DFT results

The reaction In-O + HF → In-F + H-O of one molecule with one In-O bond in InGaZnO$_{4}$ (amorphous) (one site picked for a low TS, d(In–O) = 2.12 Å, CN(attacked In) = 6 O, CN(leaving O) = 1 Zn + 2 In, angles to the bond at O = 116°, 138°) was studied in r2SCAN+rVV10 (remark: this method missed its lab check on reaction energies; a learned potential made the glass; other bonds change too; the search is unsure in glasses with a metal; the molecule falls apart with no barrier; the attacked bond doesn't fully break), where its reaction free energy (25 °C, 1 bar of each gas) equals -0.55 eV, its reaction free energy (400 °C, 1 bar of each gas) equals 0.02 eV and its reaction free energy (900 °C, 1 bar of each gas) equals 0.76 eV.
Within r2SCAN+rVV10, the reaction Ge-Se + H2 → Ge-H + H-Se of one molecule with one Ge-Se bond in amorphous GeSe (at one 2.53 Å bond picked for a low transition state, with the attacked Ge bonded to 2 Se and 1 Ge, and the leaving Se to 2 Ge at an angle of 99° to the bond) (remark: this method missed its lab check on reaction energies; a learned potential made the glass) is found to have a reaction free energy (25 °C, 1 bar of each gas) of 1.12 eV, a reaction free energy (400 °C, 1 bar of each gas) of 1.57 eV and a reaction free energy (900 °C, 1 bar of each gas) of 2.16 eV.
The reaction C=C + HCl → C(Cl)-CH of one molecule with one C=C bond in a-C:H with a hydrogen content of 36 at.% (simulation cell C$_{96}$H$_{54}$) (at one 1.34 Å bond picked for a low transition state, with the attacked C bonded to 3 C, and the double bond's other C to 1 H and 2 C at angles of 110° and 126° to the bond) was studied in r2SCAN+rVV10 (remark: this method missed its lab check on reaction energies; the glass is a bond-switching model), where its reaction free energy (25 °C, 1 bar of each gas) equals 0.04 eV, its reaction free energy (400 °C, 1 bar of each gas) equals 0.67 eV and its reaction free energy (900 °C, 1 bar of each gas) equals 1.49 eV.
The reaction In-O + HBr → In-Br + H-O of one molecule with one In-O bond in amorphous In2O3 (at one 2.24 Å bond picked as typical, with the attacked In bonded to 6 O, and the leaving O to 4 In at angles of 90°, 110° and 167° to the bond) was studied in r2SCAN+rVV10 (remark: this method missed its lab check on reaction energies; a learned potential made the glass; other bonds change too; the search is unsure in glasses with a metal; the molecule falls apart with no barrier; the energy may include a settling of the glass), where its reaction free energy (25 °C, 1 bar of each gas) equals 2.21 eV, its reaction free energy (400 °C, 1 bar of each gas) equals 2.85 eV and its reaction free energy (900 °C, 1 bar of each gas) equals 3.68 eV.